First-principles data

TiReSi (P-62m), neutral Re antisite on the Si site (6-fold site), 27-atom cell / DFT-r2SCAN / electronic density of states near the Fermi level (within about 0.4 eV): 0.341 states/eV per atom
Ta2W2CN (P2/m), neutral W vacancy, 24-atom cell / DFT-r2SCAN / electronic density of states near the Fermi level (within about 0.4 eV): 0.384 states/eV per atom
HfTi2N3 (I4/mmm), neutral Hf antisite on the Ti site, 30-atom cell / DFT-PBE / electronic density of states near the Fermi level (within about 0.4 eV): 0.386 states/eV per atom
Sn3SiGe4 (P-43m), P substituting for Ge, 25% P / DFT (LDA) (remark: doubtful) / electronic density of states near the Fermi level (within about 0.4 eV): 0.284 states/eV per atom
ordered Ba0.1Sr0.1Ca0.8 (P4/m) / TPSS (remark: doubtful: the average over energy may be far from the value at the Fermi level itself, and can even change the other way) / electronic density of states near the Fermi level (within about 0.4 eV): 1.220 states/eV per atom
PdNiSi2 (Pmm2), C replacing Si (next to 2 Ni, 4 Pd and 4 Si), 12.5% C / optB88-vdW / electronic density of states near the Fermi level (within about 0.4 eV): 0.319 states/eV per atom
ordered Sn0.75Ge0.25 (P-4m2), neutral Sn antisite on the Ge site, under -1.6% of biaxial strain in the (001) plane, 32-atom cell / DFT-r2SCAN / electronic density of states near the Fermi level (within about 0.4 eV): 0.067 states/eV per atom
MnP-type PdSi (Pnma) / DFT-PBE / electronic density of states near the Fermi level (within about 0.4 eV): 0.287 states/eV per atom
WVS4 (P-6m2) / DFT (LDA) / electronic density of states near the Fermi level (within about 0.4 eV): 0.376 states/eV per atom / near-EF spin polarization: -8.95 % / largest single-site spin moment (m_max): 0.392 Bohr magnetons
Nb2WTaMo (Amm2) / SCAN / electronic density of states near the Fermi level (within about 0.4 eV): 0.741 states/eV per atom
TiCo4Al (F-43m), neutral Co antisite on the Al site, 24-atom cell / DFT-r2SCAN / electronic density of states near the Fermi level (within about 0.4 eV): 0.918 states/eV per atom / near-EF spin polarization: -43.71 % / net spin magnetization integrated over the cell: 22.53 Bohr magnetons / largest single-site spin moment (m_max): 1.789 Bohr magnetons
FeB-type LaSi (Pnma), neutral La vacancy, 32-atom cell / BLYP / electronic density of states near the Fermi level (within about 0.4 eV): 0.801 states/eV per atom
Zr2NbMoN4 (Pmm2), neutral Zr antisite on the Nb site, 32-atom cell / DFT (LDA) / electronic density of states near the Fermi level (within about 0.4 eV): 0.381 states/eV per atom
TiNb2Al9 (C2/m) / SCAN / electronic density of states near the Fermi level (within about 0.4 eV): 0.263 states/eV per atom
LiTlGe (P6_3mc) / SCAN / electronic density of states near the Fermi level (within about 0.4 eV): 0.176 states/eV per atom
AuCdSn2 (P-3m1) / DFT-PBEsol (remark: doubtful: the k-mesh, or the interpolation on it, may be too coarse) / electronic density of states near the Fermi level (within about 0.4 eV): 0.368 states/eV per atom
CaSnPb2 (P4/mmm) / MS2 / electronic density of states near the Fermi level (within about 0.4 eV): 0.443 states/eV per atom
TaMo3S8 (P-6m2) / DFT-r2SCAN / electronic density of states near the Fermi level (within about 0.4 eV): 0.180 states/eV per atom
WTaSe3Te (P3m1), neutral W vacancy, 24-atom cell / r2SCAN+rVV10 / electronic density of states near the Fermi level (within about 0.4 eV): 0.747 states/eV per atom
RuPtCu2Al8 (C222) / DFT-PBEsol / electronic density of states near the Fermi level (within about 0.4 eV): 0.424 states/eV per atom
PtNiGe2 (Pmn2_1), (100) face, 5.3 Å film / DFT (LDA) / electronic density of states near the Fermi level (within about 0.4 eV): 0.507 states/eV per atom
cubic ZrN, neutral N vacancy, 32-atom cell / DFT-PBE / electronic density of states near the Fermi level (within about 0.4 eV): 0.360 states/eV per atom
Hf2AuAl3 (R-3m), neutral Al vacancy, 24-atom cell / DFT-PBE / electronic density of states near the Fermi level (within about 0.4 eV): 0.755 states/eV per atom
Ta3WMo2 (Amm2), neutral Ta vacancy (next to 4 Mo, 8 Ta and 2 W), 24-atom cell / DFT-PBEsol / electronic density of states near the Fermi level (within about 0.4 eV): 0.758 states/eV per atom
WRuP2 (Pmn21) / DFT-PBEsol / electronic density of states near the Fermi level (within about 0.4 eV): 0.613 states/eV per atom
Hf4CNS2 (P-3m1) / DFT (LDA) / electronic density of states near the Fermi level (within about 0.4 eV): 0.319 states/eV per atom
Ta2Nb2CN2 (F222) / LAK / electronic density of states near the Fermi level (within about 0.4 eV): 0.402 states/eV per atom
HfZr2TaS8, Sc substituting for Zr (site 1 of 2) in a sheet, 1 in 4 / DFT-PBEsol / electronic density of states near the Fermi level (within about 0.4 eV): 0.192 states/eV per atom
Fe2Co3Ni3 (P-4m2), Pd substituting for Ni (next to 4 Co, 4 Fe and 4 Ni), 16.7% Pd / DFT-PBEsol / electronic density of states near the Fermi level (within about 0.4 eV): 0.832 states/eV per atom / near-EF spin polarization: -53.56 % / net spin magnetization integrated over the cell: 24.38 Bohr magnetons / largest single-site spin moment (m_max): 2.814 Bohr magnetons
Ag3Au2Bi (R32) / DFT (LDA) / electronic density of states near the Fermi level (within about 0.4 eV): 0.281 states/eV per atom / mixing energy relative to Au5Bi and Ag5Bi in the R32 structure: -27.19 meV atom⁻¹
ordered Hf0.8Ti0.2C (C2/m) / r2SCAN+SOC / electronic density of states near the Fermi level (within about 0.4 eV): 0.129 states/eV per atom
CdI2-type FeBr2 (P-3m1), Ag replacing Fe, 25% Ag / r2SCAN+rVV10 / electronic density of states near the Fermi level (within about 0.4 eV): 0.624 states/eV per atom / near-EF spin polarization: -86.70 % / net spin magnetization integrated over the cell: 13.01 Bohr magnetons / largest single-site spin moment (m_max): 3.723 Bohr magnetons